Calculated properties

formula  space group  method  result
Ti2MoSn  Cmcm, #63  r²SCAN  interband ε2 (0.5 eV) 48; interband ε2 (0.75 eV) 33; interband ε2 (1 eV) 34; interband ε2 (1.25 eV) 34; interband ε2 (1.5 eV) 30; interband ε2 (2 eV) 25
HfZr3Sn2  P-4m2, #115  r²SCAN  electrons per atom (filled shells, Hf 5d) 3.1; band centre from the Fermi level (filled shells, Hf 5d) -1.58 eV; electrons per atom (filled shells, Zr 4d) 3.1; band centre from the Fermi level (filled shells, Zr 4d) -1.59 eV; electrons per atom (filled shells, Sn 5s) 1.3; band centre from the Fermi level (filled shells, Sn 5s) -7.94 eV